First-principles data

Q: What does HSE06@PBE give for trigonal ordered Hg0.5Zn0.5S in P3m1, no. 156?
A: The calculated band gap is 1.5 eV.

Task: estimate the HSE03 result for ScGe2NbO8 in I-4 (+2% uniaxial strain along [001]).
Answer: calculated band gap 4.2 eV

Q: What does GFN1-xTB (tight binding) give for trigonal ordered Sn0.25Si0.25Ge0.5 in P3m1, no. 156 (at 3 GPa)?
A: The volume is 24 Å³/atom.

Q: What does PBEsol give for Sr2TiHfO6 in I4/m?
A: The formation energy is -3.4 eV/atom.

Task: estimate the PBE result for monoclinic Li4SbTaO6 in C2, no. 5 (remark: doubtful).
Answer: hole mass (harmonic mean over directions) 1.984 m_e

Task: estimate the PBEsol result for orthorhombic FeZn3C4 in Immm, no. 71 (at 8 GPa).
Answer: lattice constant a 3.398 Å, lattice constant b 4.241 Å, lattice constant c 10.40 Å, density 6.646 g/cm³, mean distance to the nearest neighbour 1.745 Å and shortest distance from Zn to its first shell of neighbours 2.147 Å

Q: What does PBE give for orthorhombic LiInPb2O6 in Pmm2, no. 25 (remark: doubtful)?
A: The density of states within about 0.2 eV of the Fermi level is 0.031 states/eV per atom.

Q: What does PET-OMat-S (machine-learned potential) give for hexagonal Mn3Pd3AsP2 in P-6, no. 174 (remark: without LO-TO splitting)?
A: The highest zone-center phonon frequency is 319 cm-1.

Q: What does PBEsol give for cubic CuTi in Pm-3m, no. 221 (on the lattice of CuZr)?
A: The mean Fermi velocity is 2.755 10⁵ m/s and the largest spin moment on one atom is 0.636 μB.

Task: estimate the PBEsol result for Cu3Au3Sn2 in P-6m2 (+0.8% biaxial strain in the (10-10) plane).
Answer: density of states within about 0.2 eV of the Fermi level 0.269 states/eV per atom, energy relative to the unstrained cell 0.391 meV/atom and mean in-plane stress, positive in tension 0.278 GPa

Task: estimate the PBEsol result for WTi2 in I4/mmm.
Answer: calculated band gap 0.0 eV

Q: What does LDA give for hexagonal MnNi3B2C2 in P-6m2, no. 187 (remark: doubtful)?
A: The largest spin moment on one atom is 0.288 μB.

Q: What does PBEsol give for spinel cadmium indate in Fd-3m, no. 227 (remark: doubtful)?
A: The hole mass (harmonic mean over directions) is 1.695 m_e.

Task: estimate the rVV10 result for hexagonal GST-147 (-1.2% biaxial strain in the (0001) plane).
Answer: lattice constant a 4.325 Å, lattice constant c 24.25 Å, density 6.139 g/cm³, mean distance to the nearest neighbour 3.059 Å, shortest distance from Ge to its first shell of neighbours 3.040 Å and longest distance from Ge to its first shell of neighbours 3.040 Å
In the lab, unstrained GeSb4Te7 (trigonal, P-3m1) shows a = 4.25, c = 23.852 Å and a density of 6.503 g/cm³ (calculated from lattice parameters).

Q: What does CHGNet 0.3.0 (machine-learned potential) give for trigonal CoHg5O6 in P3m1, no. 156 (remark: doubtful: it relaxed to a cell whose proportions differ from the given one's by over 8%)?
A: The shear modulus (Hill average) is 12.74 GPa, the Young's modulus (Hill average) is 36.65 GPa, the elastic constant C11 is 109.1 GPa, the elastic constant C12 is 91.72 GPa, the elastic constant C13 is 87.83 GPa and the elastic constant C33 is 133.8 GPa.

Task: estimate the MACE-MPA-0 (machine-learned potential) result for hexagonal Hf2P in P-62m, no. 189 (+1.5% biaxial strain in the (0001) plane).
Answer: energy relative to the unstrained cell 6.174 meV/atom and mean in-plane stress, positive in tension 3.574 GPa